film of cubic CoSi(110) on bcc Cs(110), lattice match 2 by r2SCAN+rVV10 => work of separation 1.19 J/m², shortest distance across 3.40 Å, contact potential 2.91 eV
film of cubic TaIr3(100) on GaSe(0001) (P63/mmc) by r2SCAN+rVV10 (remark: this method failed a lab check: work of separation) => work of separation 1.21 J/m²
film of cubic Ca3BiN(100) on B1 MgO(100) by r2SCAN+rVV10 => work of separation 0.616 J/m², shortest distance across 2.12 Å, interface dipole 0.280 eV
film of trigonal Ge2As2Te5(0001) on rhombohedral CrGeTe3(0001) by r2SCAN+rVV10 => work of separation 0.320 J/m², shortest distance across 3.97 Å, interface dipole -0.495 eV
Im-3m Na(100) on Pm-3n Nb3Sn(100) by r2SCAN+rVV10 => work of separation 1.17 J/m², shortest distance across 3.09 Å, contact potential -1.50 eV
I4/mmm In(001) on Pm-3m LuMg(100) by r2SCAN+rVV10 => work of separation 2.34 J/m², shortest distance across 3.07 Å, contact potential 0.863 eV
film of orthorhombic Sc2Se3(001) on cubic KBr(100) by r2SCAN+rVV10 => work of separation 0.397 J/m², shortest distance across 2.75 Å, interface dipole 1.08 eV
film of hexagonal InN(11-20) on cubic TiCoSb(110) by r2SCAN+rVV10 => work of separation 2.17 J/m², shortest distance across 1.82 Å, interface dipole 0.289 eV
film of D8m W5Si3(110) on hexagonal WC(11-20) by r2SCAN+rVV10 => work of separation 4.73 J/m², shortest distance across 2.11 Å, contact potential -0.211 eV
film of anti-K2NiF4-type Ca4P2O(001) on cubic Si(110), lattice match 4 by r2SCAN+rVV10 => work of separation 1.28 J/m², shortest distance across 2.33 Å, interface dipole -2.68 eV
film of C49 ZrSi2(010) on tetragonal AlInAs2(001) [zincblende (100)] by r2SCAN+rVV10 (remark: this method failed a lab check: work of separation) => work of separation 1.98 J/m²
film of tetragonal CdZnTe2(001) [zincblende (100)] on tetragonal PbTiO3(100) by r2SCAN+rVV10 => work of separation 0.632 J/m², shortest distance across 2.05 Å, interface dipole 1.07 eV
film of orthorhombic ZnSb(010) on tetragonal Ba2ZnN2(001) by r2SCAN+rVV10 => work of separation 0.704 J/m², shortest distance across 1.83 Å, interface dipole 2.13 eV
film of tetragonal WSi2(110) on tetragonal Ga2Te5(100) by r2SCAN+rVV10 (remark: this method failed a lab check: work of separation) => work of separation 1.36 J/m²
Fm-3m Pt(111) on R-3m RbNdO2(0001) by r2SCAN+rVV10 (remark: this method failed a lab check: work of separation) => work of separation 0.657 J/m²
film of body-centered cubic Na(111) on cubic LaNi2(111), lattice match 2 by r2SCAN+rVV10 => work of separation 0.915 J/m², shortest distance across 2.98 Å, contact potential -0.641 eV